Computed values

Compound; Symmetry; System; Method; Result
Au2 Se1; Pn-3m, no. 224; -; r²SCAN; "elastic constant C44 2.72 GPa; Poisson's ratio (Hill average) 0.482; longitudinal speed of sound in a polycrystal 2.699 km/s; transverse speed of sound in a polycrystal 0.509 km/s; elastic Debye temperature 56.66 K"
Cr2 Ir1; Fd-3m, no. 227; +1% biaxial strain in the (001) plane, other dimensions held; optB86b-vdW; density of states within about 0.2 eV of the Fermi level 0.799 states/eV per atom
As1 B4 Ga2 Sb5; Pmm2, no. 25; -; r²SCAN; formation energy 0.23 eV per atom
Co2 Mg1 Pd9; I4/mmm, no. 139; -; r²SCAN; calculated band gap 0.00 eV
Cd5 Hg1 O6; C2/m, no. 12; +1.6% biaxial strain in the (001) plane; r²SCAN; "longest distance from Cd to its first shell of neighbours 2.405 Å; strain normal to the (001) plane -1.787 %"
Al1 Cu3 Y2; R-3m, no. 166; -; PET-OMat-S (machine-learned potential); bulk modulus 76 GPa
Cd5 Se1 Te4; I-4, no. 82; +4.5% shear strain between [110] and [001]; LDA; mean electron effective mass 0.04 electron masses
C2 Cr1 N2 Ti3; P3m1, no. 156; -; PBEsol+DMFT; "largest lasting moment of a d shell in the paramagnet 0.293 μB; largest instantaneous moment of a d shell 1.912 μB; mass enhancement of the quasiparticles 1.236"